First-principles data

We ran SOGGA on orthorhombic Hf₂Co₂Zn in #71 and found that its density of states within about 0.2 eV of the Fermi level is 0.843 states/eV per atom.
When tetragonal Co₃Pt₂Si₅ in #123 is calculated with mBEEF, the density of states within about 0.2 eV of the Fermi level is 0.560 states/eV per atom.
We ran DFT (PBEsol) on tetragonal NbPd₃Zn₂ in #123 and found that its density of states within about 0.2 eV of the Fermi level is 0.394 states/eV per atom.
When rhombohedral Au₂AgSn₄ in #166 (pressurized to 6 GPa) is calculated with AM05, the density of states within about 0.2 eV of the Fermi level is 0.384 states/eV per atom.